[r2SCAN meta-GGA] BaPb3 (R-3m, rhombohedral): shear modulus = 16 GPa, Young's modulus = 42 GPa
[r²SCAN+rVV10] AgMgF3 (R-3c): formation energy = -2.80 eV/atom
[perturbation theory (r²SCAN)] Al2SbSe4 (P4/nnc, tetragonal): electronic permittivity, as AMSET was given it = 7.4
[r²SCAN, from the optical spectrum] L12 TiIr3 (Pm-3m, cubic): plasma energy of the free electrons = 6.04 eV
[AMSET (on r²SCAN's bands)] RhSbS (P213, cubic): mobility of electrons in the photodiode = 29.8 cm²/(V s), mobility of holes in the photodiode = 263.9 cm²/(V s)
[r2SCAN meta-GGA] Zr3SiC2 (P63/mmc, hexagonal): formation energy = -0.92 eV/atom
[r2SCAN meta-GGA] Nb2Cu (P4/nmm): magnetic moment = 0.00 μB/atom
[r²SCAN+rVV10] BaIn2Te4 (Cccm): lattice thermal conductivity along a at 300 K by the Boltzmann equation in r2SCAN = 2.01 W/(m K), lattice thermal conductivity along b at 300 K by the Boltzmann equation in r2SCAN = 1.23 W/(m K), lattice thermal conductivity along c at 300 K by the Boltzmann equation in r2SCAN = 1.15 W/(m K), free path beyond which half of the heat is carried at 300 K by the Boltzmann equation in r2SCAN = 29.8 nm, mean lattice thermal conductivity with one isotope of each element at 300 K by the Boltzmann equation in r2SCAN = 1.47 W/(m K), share of the heat-carrying phonons' scattering that is by four-phonon collisions at 300 K by the Boltzmann equation in r2SCAN = 9.2 %
[strained cells' levels (r²SCAN, without spin-orbit coupling)] Sb2TeSe2 (C2/m): electrons' deformation potential = 2.9 eV
[r2SCAN meta-GGA] Fe3Ge2 (P-6m2, hexagonal), (11-23)-oriented surface: surface energy = 1.36 J/m2
[HSEsol] ScInTe3 (C2/m): magnetic moment = 0.00 μB/atom
[r2SCAN meta-GGA] Na2Mg2O3 (P21/c, monoclinic), (1 1 -3)-oriented surface: surface energy = 0.96 J/m2